Calculated properties

Calculations on magnesium lanthanum zinc phosphide (Mg₂LaZnP₃) in P6₃/mmc with PBEsol yield an elastic constant C13 of 35.28 GPa, an elastic constant C33 of 117.0 GPa, an elastic constant C44 of 24.29 GPa, a νH of 0.277, a longitudinal wave velocity of the polycrystalline aggregate of 5.588 km/s and a polycrystalline transverse sound velocity of 3.105 km/s.
Calculations on Ba2MgTeO6 in Fm-3m with r2SCAN (remark: doubtful) yield a hole effective mass mh* harmonically averaged over directions of 1.289 mₑ.
With SCAN+rVV10, we obtain for Hf3TaCN3 in Immm a mean density of states in a window of roughly ±0.2 eV centred on EF of 0.272 states/eV per atom.
With PET-OMat-S (machine-learned potential), we obtain for TaNi₆Cd intermetallic in P4/mmm a softest optical mode frequency at q = 0 (negative if unstable) of 102.4 cm⁻¹.
With PBEsol, we obtain for Sc₂Ge₂Te₇ in C2/m a bulk modulus of 28 GPa.
With PBEsol, we obtain for Sn₅GeSi₃C₃ in P31m an empirical-model Hv of 5.517 GPa, a longitudinal wave velocity of the polycrystalline aggregate of 4.887 km/s, a polycrystalline transverse sound velocity of 2.607 km/s and a Debye temperature from elastic constants of 318.1 K.
With r2SCAN+rVV10, we obtain for zinc chromium fluoride (ZnCrF₆) in R3̄ a maximum atom-resolved spin moment of 1.730 Bohr magnetons.
With PBEsol+D3, we obtain for lutetium aluminum silicide (LuAl₂Si₂) in P3̄m1 (-1.6% biaxial strain parallel to (0001)) a mean density of states in a window of roughly ±0.2 eV centred on EF of 0.303 states/eV per atom, an elastic strain energy of 5.273 meV/atom and a ⟨σ∥⟩ (tension positive) of -2.700 GPa.
Calculations on rubidium zinc gallium bromide (RbZnGaBr₆) in P312 with r2SCAN+D3(BJ)+SOC (remark: doubtful) yield a hole effective mass mh* harmonically averaged over directions of 1.819 mₑ.
Calculations on Cu3Al in P63/mmc with PBEsol (remark: without LO-TO splitting) yield a highest-frequency Γ mode without LO–TO splitting of 311 cm⁻¹.
With r2SCAN, we obtain for MgWS4 in P2/c (-1.5% biaxial strain in the (100) plane) an a-axis lattice constant of 5.806 Å, a cell parameter along the b axis of 7.063 Å, a c of 5.919 Å, a mass density of 4.603 g/cm3, a mean NN distance of 2.317 Å and a minimum first-shell distance around W of 2.226 Å.
Calculations on cesium silver bromide (Cs₃AgBr₄) in Pm3̄m with PBEsol yield a formation energy from the elements of -1.4 eV atom⁻¹.
With optB88-vdW, we obtain for Sc₃Cu₃SeS₅ in P31m (remark: doubtful: it includes the strain energy of another functional's geometry) a formation energy from the elements of -1.3 eV atom⁻¹.
Calculations on Nb2CdCl6 in C2/m with r2SCAN+D3(BJ) (remark: without LO-TO splitting) yield a highest-frequency Γ mode without LO–TO splitting of 344 cm⁻¹.
Calculations on SrRbCsS₂O₈ in R3m (cell parameters taken from CsRbSrSe₂O₈) with r2SCAN (remark: without LO-TO splitting) yield a highest-frequency Γ mode without LO–TO splitting of 1161 cm⁻¹.
Calculations on potassium calcium cadmium antimonide (K₂CaCdSb₂) in P4̄m2 with HLE17 yield a calculated smallest direct gap of 1.205 eV.